{"formula": "CrWN2", "sg": "Pmm2", "case": "+4.5% shear strain between [010] and [001]", "xc": "r2SCAN", "remark": "doubtful", "DOS within ~0.2 eV of EF [states/eV per atom]": 0.625, "mean Fermi velocity ⟨vF⟩ [10⁵ m/s]": 3.305, "energy difference ΔE with respect to the unstrained lattice [meV/atom]": 13.87, "shearing stress [GPa]": 10.74}
{"formula": "Cu2NiSn", "sg": "F-43m", "case": "at 5 GPa", "xc": "r2SCAN", "DOS within ~0.2 eV of EF [states/eV per atom]": 0.357, "mean Fermi velocity ⟨vF⟩ [10⁵ m/s]": 9.048}
{"formula": "PtPdNi2Si4", "sg": "Pm", "case": "+2.25% uniaxial strain along [010]", "xc": "PBE", "DOS within ~0.2 eV of EF [states/eV per atom]": 0.232}
{"formula": "Ge2FeTaO6", "sg": "P4/mmm", "xc": "PBE", "DOS within ~0.2 eV of EF [states/eV per atom]": 0.434, "spin polarization ratio near the Fermi energy [%]": -74.39, "largest atomic spin magnetic moment [μ_B]": 2.173}
{"formula": "Ta3TiP4", "sg": "Pm-3m", "xc": "rSCAN", "DOS within ~0.2 eV of EF [states/eV per atom]": 0.670}
{"formula": "ordered Ge0.5Si2Sn0.5C2", "sg": "R3m", "xc": "PBE", "DOS within ~0.2 eV of EF [states/eV per atom]": 0.125}
{"formula": "LaRhAs", "sg": "I41md", "case": "+3% uniaxial strain along [110], other dimensions held", "xc": "r2SCAN", "DOS within ~0.2 eV of EF [states/eV per atom]": 0.536, "energy difference ΔE with respect to the unstrained lattice [meV/atom]": 8.438, "applied uniaxial stress (σ > 0 for tension) [GPa]": 4.070}
{"formula": "PtNiGeSi", "sg": "Pm", "case": "+1.5% uniaxial strain along [010]", "xc": "SCAN", "DOS within ~0.2 eV of EF [states/eV per atom]": 0.298}
{"formula": "ZrTaCl6", "sg": "Fm-3m", "xc": "r2SCAN", "DOS within ~0.2 eV of EF [states/eV per atom]": 0.532}
{"formula": "Cu2SiO4", "sg": "I-42m", "xc": "PBE", "DOS within ~0.2 eV of EF [states/eV per atom]": 0.447}
{"formula": "PtAgCu2", "sg": "R-3m", "xc": "PBEsol", "DOS within ~0.2 eV of EF [states/eV per atom]": 0.330, "mean Fermi velocity ⟨vF⟩ [10⁵ m/s]": 9.002, "free-carrier plasma energy averaged over all directions [eV]": 7.309, "free-carrier plasma energy in the ab plane [eV]": 7.683, "Drude plasma energy ħω_p along the c axis [eV]": 6.496, "direction-averaged ρλ [10⁻¹⁶ Ω m²]": 8.492}
{"formula": "Ta3W3N4", "sg": "P4mm", "case": "+2.25% uniaxial strain along [001], other dimensions held", "xc": "PBEsol", "DOS within ~0.2 eV of EF [states/eV per atom]": 0.275, "energy difference ΔE with respect to the unstrained lattice [meV/atom]": 8.877, "applied uniaxial stress (σ > 0 for tension) [GPa]": 11.42}
{"formula": "Li3BiAs2Cl2", "sg": "Fmm2", "case": "at 3 GPa", "xc": "PBEsol", "remark": "doubtful", "DOS within ~0.2 eV of EF [states/eV per atom]": 0.235}
{"formula": "Pb2SnTiS6", "sg": "Pmm2", "xc": "PBE", "DOS within ~0.2 eV of EF [states/eV per atom]": 0.105}
{"formula": "ordered Ta0.5Nb0.5As0.5P0.5", "sg": "Pmm2", "case": "-0.75% biaxial strain in the (001) plane", "xc": "PBE", "remark": "doubtful", "DOS within ~0.2 eV of EF [states/eV per atom]": 0.115}
{"formula": "PtCrSTe", "sg": "R3m", "xc": "vdW-DF-cx", "DOS within ~0.2 eV of EF [states/eV per atom]": 0.476, "mean Fermi velocity ⟨vF⟩ [10⁵ m/s]": 3.937, "spin polarization ratio near the Fermi energy [%]": 63.88, "largest atomic spin magnetic moment [μ_B]": 2.812}
{"formula": "PbTi2SnS6", "sg": "P4/mmm", "xc": "PW91", "remark": "doubtful", "DOS within ~0.2 eV of EF [states/eV per atom]": 0.271}
{"formula": "MgPbBi2", "sg": "P4/mmm", "xc": "PBE", "DOS within ~0.2 eV of EF [states/eV per atom]": 0.496, "mean Fermi velocity ⟨vF⟩ [10⁵ m/s]": 9.482}
{"formula": "WTaIrPt", "sg": "Pmm2", "xc": "PW91", "DOS within ~0.2 eV of EF [states/eV per atom]": 0.682, "mean Fermi velocity ⟨vF⟩ [10⁵ m/s]": 4.150}
{"formula": "AgAl", "sg": "P-6m2", "case": "+1.6% biaxial strain in the (0001) plane", "xc": "revPBE+D3(BJ)+SOC", "DOS within ~0.2 eV of EF [states/eV per atom]": 0.247, "mean Fermi velocity ⟨vF⟩ [10⁵ m/s]": 9.559}
{"formula": "ordered W0.5Mo0.5N", "sg": "P-3m1", "xc": "SCAN", "DOS within ~0.2 eV of EF [states/eV per atom]": 0.425, "mean Fermi velocity ⟨vF⟩ [10⁵ m/s]": 7.558}
{"formula": "HfN", "sg": "P63/mmc", "xc": "TPSS", "remark": "doubtful: the k-mesh, or the interpolation on it, may be too coarse", "DOS within ~0.2 eV of EF [states/eV per atom]": 0.257, "mean Fermi velocity ⟨vF⟩ [10⁵ m/s]": 5.342}
{"formula": "Ag3In3AuSb", "sg": "Pmm2", "xc": "PBEsol", "DOS within ~0.2 eV of EF [states/eV per atom]": 0.354}
{"formula": "TiHfCN", "sg": "P4/mmm", "xc": "PBE", "DOS within ~0.2 eV of EF [states/eV per atom]": 0.309, "mean Fermi velocity ⟨vF⟩ [10⁵ m/s]": 6.454}